Computed values

At the r2SCAN+rVV10+SOC level, In7GaAs5Sb3 (R3m) (remark: doubtful: it includes the strain energy of another functional's geometry) shows a formation energy of -0.28 eV per atom.

At the BLYP level, MoO₂ (Pa3̄) (remark: doubtful: it includes the strain energy of another functional's geometry) shows a formation energy of -1.85 eV per atom. Experiment gives MoO2 (P21/c) a formation enthalpy of -588.9 kJ/mol (298 K).